Simulation summary

| formula | symmetry | case | theory | remark | result |
|---|---|---|---|---|---|
| Cu2CoSnSe4 (copper cobalt tin selenide) | Fmm2 | +1.5% [100]/[010] shear strain | WC | - | DOS within ~0.4 eV of E_F 0.501 states/eV per atom; maximum spin magnetic moment on a single atom 1.746 Bohr magnetons |
| Hf5Zr2C7 | C2/m | - | DFT-LDA | - | DOS within ~0.4 eV of E_F 0.151 states/eV per atom |
| W2Mo2SeTe7 | Pm | -2% biaxial strain in the (001) plane | rev-vdW-DF2 | - | DOS within ~0.4 eV of E_F 0.282 states/eV per atom |
| NbW2MoS8 | Imm2 | -4.5% uniaxial strain along [001], other dimensions held | PBE+D3(BJ) | doubtful: the average over energy may be far from the value at the Fermi level itself, and can even change the other way | DOS within ~0.4 eV of E_F 0.257 states/eV per atom |
| TaWMo2Se8 | P3m1 | +2% biaxial strain in the (0001) plane, other dimensions held | GFN1-xTB (tight binding) | - | DOS within ~0.4 eV of E_F 0.285 states/eV per atom; E_strained − E_unstrained 8.178 meV per atom; mean in-plane stress (negative in compression) 3.222 GPa |
| VSi | Amm2 | - | r2SCAN meta-GGA | - | DOS within ~0.4 eV of E_F 0.538 states/eV per atom; relative energy vs. the Cmmm polymorph -11.29 meV per atom |
| Ag2CuSn | P3m1 | P = 8 GPa | DFT-LDA | - | DOS within ~0.4 eV of E_F 0.303 states/eV per atom |
| TaMo3S5Te3 | Pm | -3.6% biaxial strain in the (001) plane | r2SCAN+rVV10 | - | DOS within ~0.4 eV of E_F 0.252 states/eV per atom |
| CrS2 (chromium disulfide) | Fd-3m | - | DFT (PBEsol) | - | DOS within ~0.4 eV of E_F 0.680 states/eV per atom; DOS spin polarization near E_F 76.91 %; maximum spin magnetic moment on a single atom 2.225 Bohr magnetons |
| LiCu3In2 | P-3m1 | - | revTPSS | - | DOS within ~0.4 eV of E_F 0.371 states/eV per atom |
| Nb3TaO8 | C222 | - | r2SCAN meta-GGA | - | DOS within ~0.4 eV of E_F 0.185 states/eV per atom |
| ReSnS2Te2 | Imm2 | +1% biaxial strain in the (100) plane | r2SCAN meta-GGA | - | DOS within ~0.4 eV of E_F 0.349 states/eV per atom; E_strained − E_unstrained 0.672 meV per atom; mean in-plane stress (negative in compression) 0.504 GPa |
| W2TiVO8 | Pmmm | - | DFT-LDA | doubtful: the cells may be in different spin or electronic states, so their differences needn't come from the stated change | DOS within ~0.4 eV of E_F 0.598 states/eV per atom |
| Sn | Pm-3m | - | PBEsol+D3(BJ) | - | DOS within ~0.4 eV of E_F 0.526 states/eV per atom |
| RuCoNi2Si8 | Cmmm | biaxially strained by +1.5% in the (001) plane | DFT (PBE) | - | DOS within ~0.4 eV of E_F 0.282 states/eV per atom; E_strained − E_unstrained 3.882 meV per atom; mean in-plane stress (negative in compression) 3.125 GPa |
| Mg2CdAsP | Pmm2 | - | DFT (PBEsol) | doubtful: the average over energy may be far from the value at the Fermi level itself, and can even change the other way | DOS within ~0.4 eV of E_F 0.135 states/eV per atom |